Computed values

| formula | system | theory | remark | Bader charge on the potassium (K) atom at the migration transition state [e] | N↑ − N↓ at the saddle point of migration [μB] | closest-atom distance from K in the transition-state configuration for migration [angstrom] | deformation energy of the glass at the diffusion transition state [eV] |
|---|---|---|---|---|---|---|---|
| K interstitial in a-TeO2 | charge +1, mean over cells | r²SCAN | a learned potential made the glass | 0.83 | 0.0 | 2.47 | 1.79 |